Task: estimate the DFT (r2SCAN) result for TlNaAg2Se2 (space group P-3m1, trigonal) (remark: doubtful: the gap is so narrow that the bands may be inverted).
Answer: conduction-band effective mass 0.05 m0

Q: What does DFT (r2SCAN) give for Ag5Pt (space group Cmmm, orthorhombic)?
A: The near-Fermi-level density of states (DOS, window half-width ≈ 0.2 eV) is 0.248 states/eV per atom.

Q: What does DFT-PBEsol give for Co2NiAl (space group P4/mmm) (at 6 GPa)?
A: The magnetic moment is 0.68 μ_B/atom.

Q: What does DFT-PBEsol give for Cu2PtAl3 (space group Cmmm)?
A: The softest optical mode frequency at q = 0 (negative if unstable) is 69.54 1/cm.